First-principles data

According to r²SCAN, a C–Si defect pair (CAl–SiAl) in alpha-aluminum(III) oxide (charge +2, C3 symmetry, atom: the defect's C, with 3 O as neighbours) has an ω<sub>E</sub> (stiffest axis, all other atoms clamped) of 1236 cm⁻¹, a ν̃_E (intermediate-stiffness axis, all other atoms fixed) of 1236 cm⁻¹ and a lowest principal Einstein frequency of the atom with the rest of the lattice held fixed of 730 cm⁻¹.

At the r²SCAN level, interstitial H next to interstitial N in wurtzite GaN (P63mc) (charge +1, C1 symmetry, atom: the defect's H, with 1 N as neighbours) shows an ω<sub>E</sub> (stiffest axis, all other atoms clamped) of 3077 cm⁻¹, a ν̃_E (intermediate-stiffness axis, all other atoms fixed) of 1452 cm⁻¹ and a lowest principal Einstein frequency of the atom with the rest of the lattice held fixed of 1101 cm⁻¹.

At the r²SCAN level, an Al–O defect pair (Al<sub>Si</sub>–O<sub>i</sub>) in 4H-carborundum (4H polytype, charge -1, Cs symmetry, atom: the defect's O, with 1 C, 1 Si and 1 Al as neighbours) shows an ω<sub>E</sub> (stiffest axis, all other atoms clamped) of 1059 cm⁻¹, a ν̃_E (intermediate-stiffness axis, all other atoms fixed) of 495 cm⁻¹ and a lowest principal Einstein frequency of the atom with the rest of the lattice held fixed of 217 cm⁻¹.

According to r²SCAN, a C–Ge defect pair (CSi–GeSi) in beta-trisilicon tetranitride (P6<sub>3</sub>/m, hexagonal) (charge -1, C1 symmetry, atom: the defect's C, with 3 N as neighbours) (remark: the defect has a further local mode, which wasn't calculated) has an ω<sub>E</sub> (stiffest axis, all other atoms clamped) of 933 cm⁻¹, a ν̃_E (intermediate-stiffness axis, all other atoms fixed) of 923 cm⁻¹ and a lowest principal Einstein frequency of the atom with the rest of the lattice held fixed of 401 cm⁻¹.

According to r²SCAN, C on O's site next to Sr on Hf's site in monoclinic HfO2 (P21/c) (charge -2, at a 3-fold site of O, C1 symmetry, atom: the defect's C, with 1 O, 3 Hf and 1 Sr as neighbours) has an ω<sub>E</sub> (stiffest axis, all other atoms clamped) of 857 cm⁻¹, a ν̃_E (intermediate-stiffness axis, all other atoms fixed) of 538 cm⁻¹ and a lowest principal Einstein frequency of the atom with the rest of the lattice held fixed of 451 cm⁻¹.

According to r²SCAN, a C–Sn defect pair (CSi–SnSi) in low quartz (silicon(IV) oxide) (charge 0, C1 symmetry, atom: the defect's C, with 4 O as neighbours) (remark: the structure may be metastable in r2SCAN) has an ω<sub>E</sub> (stiffest axis, all other atoms clamped) of 960 cm⁻¹, a ν̃_E (intermediate-stiffness axis, all other atoms fixed) of 947 cm⁻¹ and a lowest principal Einstein frequency of the atom with the rest of the lattice held fixed of 915 cm⁻¹.

According to r²SCAN, a vacancy–F defect pair (V<sub>Si</sub>–F<sub>i</sub>) in diamond cubic elemental silicon (charge -1, Cs symmetry, atom: the defect's F, with 1 Si as neighbours) (remark: the ground state's spin is unsure) has an ω<sub>E</sub> (stiffest axis, all other atoms clamped) of 617 cm⁻¹, a ν̃_E (intermediate-stiffness axis, all other atoms fixed) of 140 cm⁻¹ and a lowest principal Einstein frequency of the atom with the rest of the lattice held fixed of 138 cm⁻¹.

According to r²SCAN, In on Ge's site next to interstitial H in diamond-cubic Ge (Fd-3m) (at the measured lattice, charge 0, Cs symmetry, atom: the defect's H, with 1 Ge and 1 In as neighbours) (remark: the cell may be too small) has an ω<sub>E</sub> (stiffest axis, all other atoms clamped) of 2063 cm⁻¹, a ν̃_E (intermediate-stiffness axis, all other atoms fixed) of 672 cm⁻¹ and a lowest principal Einstein frequency of the atom with the rest of the lattice held fixed of 322 cm⁻¹.

According to r²SCAN, an Al–O defect pair (Al<sub>Zn</sub>–O<sub>i</sub>) in monoclinic indium gallium zinc oxide (P2/m, monoclinic) (Ga and Zn ordered in rows, charge +1, C1 symmetry, atom: the defect's Al, with 5 O as neighbours) has an ω<sub>E</sub> (stiffest axis, all other atoms clamped) of 488 cm⁻¹, a ν̃_E (intermediate-stiffness axis, all other atoms fixed) of 476 cm⁻¹ and a lowest principal Einstein frequency of the atom with the rest of the lattice held fixed of 459 cm⁻¹.

At the r²SCAN level, a H interstitial (H<sub>i</sub>) in zinc-blende Si<sub>0.5</sub>Ge<sub>0.5</sub> (an ordered alloy, charge -1, C3v symmetry, atom: the defect's H, with 1 Si as neighbours) shows an ω<sub>E</sub> (stiffest axis, all other atoms clamped) of 1420 cm⁻¹, a ν̃_E (intermediate-stiffness axis, all other atoms fixed) of 805 cm⁻¹ and a lowest principal Einstein frequency of the atom with the rest of the lattice held fixed of 798 cm⁻¹.

According to r²SCAN, a C–C defect pair (CO–CO) in β-gallium sesquioxide (charge -2, at a 3-fold site of O, Ci but nearly C2h symmetry, atom: the other of the defect's two C, with 1 C and 3 Ga as neighbours) has an ω<sub>E</sub> (stiffest axis, all other atoms clamped) of 787 cm⁻¹, a ν̃_E (intermediate-stiffness axis, all other atoms fixed) of 762 cm⁻¹ and a lowest principal Einstein frequency of the atom with the rest of the lattice held fixed of 727 cm⁻¹.

At the r²SCAN level, C on N's site next to a vacancy of O in Si2N2O (Cmc21) (charge 0, C1 symmetry, atom: the defect's C, with 3 Si as neighbours) shows an ω<sub>E</sub> (stiffest axis, all other atoms clamped) of 877 cm⁻¹, a ν̃_E (intermediate-stiffness axis, all other atoms fixed) of 867 cm⁻¹ and a lowest principal Einstein frequency of the atom with the rest of the lattice held fixed of 418 cm⁻¹.